{"formula": "Zn2Mg2KAs3", "sg": "No. 166", "xc": "r2SCAN+rVV10", "energy of formation [eV/atom]": -0.63}
{"formula": "RuAgF8", "sg": "No. 2", "xc": "GGA-PBE", "calculated least direct gap [eV]": 0.40}